Computed values

fluorinated m-ZrO2(-111) (18.0 F/nm²), recoil ejection of ZrF from the surface, collective outward surface-normal recoil of 17.5 eV on ZrF with its co-shared ligands, 3 Zr-O, 3 Zr-F and 1 F-Zr substrate bonds, Zr 2.30 Å below the highest atom, 1.33 nm² cell, 0 K, one trajectory, ejecta = kicked atoms and ligands that came along, less those that separated by r2SCAN molecular dynamics (remark: may be off, as the trajectory didn't conserve energy well) => kinetic energy of the departing fragment along the normal (at 9.58 fs) 15.61 eV, kinetic energy of the departing fragment along the normal (at 20.17 fs) 12.94 eV, kinetic energy of the departing fragment along the normal (at 31.73 fs) 10.61 eV, kinetic energy of the departing fragment along the normal (at 43.32 fs) 8.57 eV, kinetic energy of the departing fragment along the normal (at 56.1 fs) 6.49 eV, kinetic energy of the departing fragment along the normal (at 73.77 fs) 3.91 eV
monoclinic HfO2(-111), initially bare, with 3.1 HF per nm² added, recoil ejection of HfF from the surface, simulated at 0 K in a 1.31 nm² cell, one trajectory: HfF (5 Hf-O bonds to the surface, Hf 2.23 Å below the highest atom) kicked as a whole along the outward normal with 25.49 eV, the departing fragment being the kicked atoms plus any ligands held on them, less any that have broken away by r2SCAN molecular dynamics => kinetic energy of the departing fragment along the normal (at 10.3 fs) 23.87 eV, kinetic energy of the departing fragment along the normal (at 22.3 fs) 20.55 eV, kinetic energy of the departing fragment along the normal (at 32.8 fs) 17.38 eV, kinetic energy of the departing fragment along the normal (at 46.3 fs) 13.34 eV, kinetic energy of the departing fragment along the normal (at 61.3 fs) 9.58 eV, kinetic energy of the departing fragment along the normal (at 77.8 fs) 7.47 eV
Br-for-OH exchanged (5.2 nm⁻²) reconstructed amorphous InGaZnO4 with OH, recoil ejection of GaBr from the surface, kick along the outward normal to the group GaBr as a whole with ligands that it shared with its neighbours, which has 4 Ga-O and 1 Br-In bonds to the surface and whose Ga lies 2.33 Å below the highest atom, 1.16 nm² cell at 0 K, one trajectory after a recoil of 16.91 eV, the departing fragment being the kicked atoms with any ligands that hung on them, less any that have broken away by r2SCAN molecular dynamics (remark: a learned potential made the glass) => kinetic energy of the departing fragment along the normal (at 11.8 fs) 14.85 eV, kinetic energy of the departing fragment along the normal (at 23.8 fs) 12.18 eV, kinetic energy of the departing fragment along the normal (at 37.3 fs) 10.06 eV, kinetic energy of the departing fragment along the normal (at 50.8 fs) 9.08 eV, kinetic energy of the departing fragment along the normal (at 65.8 fs) 9.27 eV, kinetic energy of the departing fragment along the normal (at 80.8 fs) 7.10 eV
fluorinated rutile GeO2(110), with 5.6 terminal F and 5.6 bridging F per nm², recoil ejection of Ge from the surface, kick along the outward normal to the Ge atom, which has 4 Ge-O and 2 Ge-F bonds to the surface and lies 1.96 Å below the highest atom, 1.07 nm² cell at 0 K, one trajectory after a recoil of 17.16 eV, the departing fragment being the kicked atoms with any ligands that hung on them, less any that have broken away by r2SCAN molecular dynamics => kinetic energy of the departing fragment along the normal (at 8.17 fs) 13.98 eV, kinetic energy of the departing fragment along the normal (at 18.05 fs) 8.22 eV, kinetic energy of the departing fragment along the normal (at 30.18 fs) 5.53 eV, kinetic energy of the departing fragment along the normal (at 42.24 fs) 4.56 eV, kinetic energy of the departing fragment along the normal (at 58.76 fs) 3.41 eV, kinetic energy of the departing fragment along the normal (at 76.75 fs) 2.73 eV